{"compound": "HfO₂ (amorphous, bare surface)", "system": "tricarbonyl(trimethylenemethane)ruthenium adsorbed, surface cell area 1.19 nm²", "method": "r2SCAN+rVV10", "remark": "one patch of a glass that a learned potential made; the adsorbed molecule has a nearly broken bond", "adsorption-induced change in cell dipole moment, positive with the positive end outward [e Å]": 0.31, "ZPE correction to the adsorption energy [eV]": -0.02, "harmonic adsorption entropy at 250 °C and 1 bar [J/(mol K)]": -203}